Computed values

Task: estimate the PBE+D3(BJ) result for BaK2S2 in P-3m1, no. 164.
Answer: formation energy per atom -1.59 eV per atom

Task: estimate the PBE result for NbW2MoSe8 in P3m1, no. 156 (remark: doubtful: it includes the strain energy of another functional's geometry).
Answer: formation energy per atom -0.62 eV per atom

Q: What does r2SCAN give for LuPtCu4 in F-43m, no. 216 (remark: doubtful: it includes the strain energy of another functional's geometry)?
A: The formation energy per atom is -0.42 eV per atom.

Experimentally, WS2 (P63/mmc) has a formation enthalpy of -62 kcal/mol (298 K).
Q: What does LDA give for 2H-WS2?
A: The formation energy per atom is -1.11 eV per atom.

Measurements on ZnO (P63mc) find a formation enthalpy of -83.2 kcal/mol (wurtzite).
Q: What does MACE-MPA-0+D3(BJ) (machine-learned potential) give for wurtzite ZnO in P6_3mc, no. 186?
A: The formation energy per atom is -1.57 eV per atom.

Task: estimate the SevenNet-l3i5+D3(BJ) (machine-learned potential) result for Mg2LaTaO6 in C2/m.
Answer: formation energy per atom -2.89 eV per atom

Task: estimate the SevenNet-l3i5+D3(BJ) (machine-learned potential) result for TiPtS4 in P2/m, no. 10.
Answer: formation energy per atom -0.91 eV per atom

Task: estimate the SevenNet-l3i5 (machine-learned potential) result for Sc2CaZrO6 in R3.
Answer: formation energy per atom -3.37 eV per atom

Task: estimate the PBEsol result for HfTi2Ni2Si3 in Pm, no. 6.
Answer: formation energy per atom -0.52 eV per atom

Task: estimate the PBEsol result for LaC6 in Pm-3m.
Answer: formation energy per atom 1.83 eV per atom

Q: What does PBEsol+SOC give for a two-dimensional crystal of ordered W0.5Mo0.5SeTe (remark: doubtful: it includes the strain energy of another functional's geometry)?
A: The formation energy per atom is -0.35 eV per atom.

Q: What does TPSS give for ordered AlAs0.4Sb0.6 in R3m, no. 160 (remark: doubtful: it includes the strain energy of another functional's geometry)?
A: The formation energy per atom is -0.24 eV per atom.

Q: What does PBE give for CaCd2ZnO4 in P1?
A: The formation energy per atom is -1.56 eV per atom.

Task: estimate the r2SCAN result for GaBi in R-3m, no. 166 (remark: doubtful: it includes the strain energy of another functional's geometry).
Answer: formation energy per atom 0.30 eV per atom

Q: What does MACE-MPA-0 (machine-learned potential) give for Ba2H3NO6 in P-62m, no. 189?
A: The formation energy per atom is -1.71 eV per atom.

Q: What does PBEsol give for CsTlF3 in Fm-3m, no. 225?
A: The formation energy per atom is -2.44 eV per atom.